Computed values

PBE+U run on LiNb2VO8 (Pmmn) finished: largest spin moment on one atom = 0.000 μB